crystal, symmetry, case, method, remark, interaction energy of the pair (negative for attraction) [eV]
LaZr7Si4, "C2, monoclinic", middle pair, mBEEF, doubtful: it includes the strain energy of another functional's geometry, -0.147
Hf2Zr5MoC4N4, "Fmm2, orthorhombic", close pair, PET-OMAD-S (machine-learned potential), -, 0.595
Ga9TeSe5S3, "P3, trigonal", far pair, MACE-MPA-0 (machine-learned potential), doubtful: it includes the strain energy of another functional's geometry, -0.146
Ta4ScV7, "C2221, orthorhombic", middle pair, r²SCAN, "doubtful: the cell, or its vacuum, may be too small for this result", -0.522
CdIn7P4As3Sb, "P1, triclinic", far pair, DFT-LDA, doubtful: it includes the strain energy of another functional's geometry, 0.293
LiPb5Cd2Te8, "P1, triclinic", far pair, GGA-PBEsol, doubtful, -0.033
Ga6Al3As5TeSb3, "P3, trigonal", far pair, r²SCAN, -, 0.013
Ge8Ru2AsP7, P1, middle pair, GGA-PBEsol, doubtful: the reference from which the result counts may be unsound, 0.048
NbZn7Se8, "P-4m2, tetragonal", far pair, PET-OMat-S (machine-learned potential), -, 0.119
Zr10AlSn5, "C2/m, monoclinic", close pair, HSE, doubtful: it includes the strain energy of another functional's geometry, -0.021
Ti9Ta2Pd16, Fmm2, far pair, PET-OMat-S (machine-learned potential), -, 0.237
Cs3Y3Zn3BiSe8, "P1, triclinic", close pair, GGA-PBEsol, doubtful, -1.111
Ag5SnP2Se8, "P1, triclinic", close pair, DFT-LDA, doubtful: it includes the strain energy of another functional's geometry, -0.215
Y11ScPd2Ni2, P1, close pair, GGA-PBEsol, -, -0.071
Ir6Te15Se, R-3, close pair, rMS-RPBEl, doubtful: it includes the strain energy of another functional's geometry, -0.004
Fe5AgGe2, R3m, close pair, HSE, doubtful: it includes the strain energy of another functional's geometry, 0.769
Y7AuO12, "C2/c, monoclinic", far pair, r2SCAN+D3(BJ), doubtful: it includes the strain energy of another functional's geometry, 0.009
In4Al4S7I, "P1, triclinic", close pair, PET-MAD-S 1.6 (machine-learned potential), -, 0.176
IrPt5Pd4Si5, "C2, monoclinic", close pair, r²SCAN, "doubtful: the cells may differ in a second way, such as a distortion that only some of them made, so their differences needn't come from the stated change", -0.071
Ti3Sn12S15P2Se13, "Cm, monoclinic", far pair, r2SCAN+D3(BJ), doubtful, -0.131
Rb6Zn3PTe5, "P-1, triclinic", close pair, GGA-PBEsol, -, -0.656
La6Ag6BiSb5, Cmc21, far pair, r²SCAN, -, -0.003
Ta7MoSi4, C2, middle pair, PET-MAD-S 1.6 (machine-learned potential), -, -0.023
Zn15CdS10Te6, Cm, close pair, r2SCAN+SOC, doubtful: it includes the strain energy of another functional's geometry, -0.015
Pt2Ni4Al5Ga, "I4mm, tetragonal", close pair, MS-PBEl, doubtful: it includes the strain energy of another functional's geometry, 0.235
Au4MgIn7, "Fd-3m, cubic", far pair, HSE, doubtful: it includes the strain energy of another functional's geometry, 0.106
Sc2Cu2Hf2AsS7, "P21/m, monoclinic", middle pair, PET-MAD-S 1.6 (machine-learned potential), "doubtful: the cell, or its vacuum, may be too small for this result", -0.043
Ta8VN9, "R3m, rhombohedral", far pair, r²SCAN, "doubtful: the cell, or its vacuum, may be too small for this result", -0.024
Be2Cu4Sn2PS7, "Imm2, orthorhombic", close pair, PBEsol+D3(BJ), doubtful: it includes the strain energy of another functional's geometry, 0.140
Sc4CdGa11, "P4/mmm, tetragonal", middle pair, HSE, doubtful: it includes the strain energy of another functional's geometry, 0.010
Zr2Rh25, "I4/mmm, tetragonal", middle pair, DFT-LDA, doubtful: it includes the strain energy of another functional's geometry, -0.012
Cu10Sn5Te13I2, "P1, triclinic", far pair, HSE, doubtful: it includes the strain energy of another functional's geometry, -0.186